Calculated properties

crystal & space group & functional & result \\
\hline
Be3 Ir1 & I4/mmm & r2SCAN meta-GGA & ρ 9.47 g/cm^3; cohesive energy of the solid 5.10 eV atom⁻¹; N(EF) 0.24 per eV per atom \\
Cu3 Li1 S2 & P1 & r2SCAN meta-GGA & ρ 4.09 g/cm^3; cohesive energy of the solid 3.66 eV atom⁻¹ \\